Simulation summary

According to r2SCAN-D4/SMD//B3LYP-D4, the aqueous cleavage of the Si-Br bond of SiH2(SiH3)-Br (a cluster model of silicon after a halogen's etch) by water (helped by HF) (3 further explicit waters, etchant at 1 mol/L, associative path) (remark: this method missed its lab check; another of the molecules may react from a side branch more easily; rough, as its top isn't a saddle) has a ΔG‡ at 25 °C (maximum rise in G from the reactants or any prior minimum) of 31.7 kJ/mol and a log10 of the reaction rate per bond in 1/s from the Eyring equation at 25 °C with 1 M etchant of 7.2. At the ωB97M-V/SMD//B3LYP-D4 level, aqueous Si–N bond cleavage in Si(NH2)3-N(SiH3)2 (Si3N4 cluster model) by H2O with the assistance of H3PO4 (plus 3 explicit H2O, etchant conc. 1 M, proceeding associatively) (remark: this method missed its lab check; probably overstates the barrier, as another protonated group would leave first; another of the molecules may react from a side branch more easily; ωB97M-V's Si-N barriers are far below those from measured etch rates) shows a ΔG‡ at 25 °C (maximum rise in G from the reactants or any prior minimum) of 62.4 kJ/mol and a log10 of the reaction rate per bond in 1/s from the Eyring equation at 25 °C with 1 M etchant of 1.9.